Calculated properties

compound	space group	system	theory	remark	result
Sc<sub>5</sub>ZrRh<sub>4</sub>(110) surface	P4/mmm, tetragonal	d<sub>slab</sub> = 9.0 Å	DFT-r2SCAN	doubtful	density of states within about 0.2 eV of the Fermi level 0.730 states/eV per atom
La<sub>5</sub>Ga<sub>2</sub>	Ibam, orthorhombic	-	DFT-r2SCAN	-	density of states within about 0.4 eV of the Fermi level 1.082 states/eV per atom
SrMg<sub>4</sub>(110) surface	I4/m, tetragonal	d<sub>slab</sub> = 5.1 Å	DFT-r2SCAN	-	mean distance to the nearest neighbour 3.158 Å; distance between the film's outermost nuclei 3.063 Å; shortest distance between two atoms 3.063 Å
CoCu(11-20) surface	R-3m, rhombohedral	d<sub>slab</sub> = 5.0 Å	PBEsol+SOC	-	magnetic moment 0.87 μB/atom
Al<sub>2</sub>B<sub>3</sub>As<sub>3</sub>Sb<sub>2</sub>	C2, monoclinic	Ge<sub>Al</sub> defect (site 2 of 2), 1/10 substitution	DFT-HSE06	-	substitution energy 1.66 eV
NbCo2Ga	Fm-3m	(110) surface, 6.2 Å film	DFT-PBEsol	-	magnetic moment 0.02 μB/atom
Ti<sub>4</sub>CuBi<sub>2</sub>(101) surface	I4/mcm, tetragonal	d<sub>slab</sub> = 8.7 Å	DFT-PBEsol	-	surface energy 1.56 J/m2
rhombohedral BaBiO<sub>3</sub>	-	Y<sub>Bi</sub> defect (site 1 of 2), 1/6 substitution	r2SCAN+SOC	-	substitution energy -7.35 eV
Na<sub>2</sub>LaYSe<sub>4</sub>	P2/m, monoclinic	-	DFT-PBEsol	-	calculated widest gap near the Fermi level 1.889 eV; calculated gap between filled and empty levels 1.889 eV
V<sub>2</sub>O<sub>5</sub>	P2<sub>1</sub>/c, monoclinic	2D form, 1-layer-thick film	LDA+U	-	ionization potential 8.89 eV
Zr4Ag	I4/m	(101) surface, 3.6 Å film	DFT-r2SCAN	doubtful: it includes the strain energy of another functional's geometry	surface energy 1.78 J/m2
Ba<sub>2</sub>NiB<sub>2</sub>O<sub>6</sub>(100) surface	C2/m, monoclinic	d<sub>slab</sub> = 12.3 Å	DFT-r2SCAN	-	calculated band gap 1.90 eV
ordered Ge<sub>6.5</sub>Si<sub>0.5</sub>C	P1, triclinic	-	DFT-HSE06	-	calculated widest gap near the Fermi level 0.242 eV; calculated gap between filled and empty levels 0.242 eV
Pb5Se2Te3	R-3m	-	DFT (LDA)	-	calculated band gap 0.48 eV
Li5PbNb2O8	P2	close pair	rVV10	doubtful: the moment doesn't fit the electron count, so bands are partly filled on this k-mesh	net spin moment of the cell 0.665 μB; largest spin moment on one atom 0.162 μB
La<sub>2</sub>Ir<sub>2</sub>Ni	C2/m, monoclinic	Pt<sub>Ir</sub> defect, 1/12 substitution	DFT-r2SCAN	-	lattice constant a 7.112 Å; lattice constant b 8.665 Å; lattice constant c 4.286 Å; mean distance from the doped site to its 10 nearest neighbours 2.936 Å; change in volume per atom 0.314 %